When a Cd dopant on a Cu site in CuAu3 (space group P4/mmm) (1 in 8) is calculated with DFT (PBE), the electronic density of states near the Fermi level (within about 0.4 eV) is 0.289 states/eV per atom.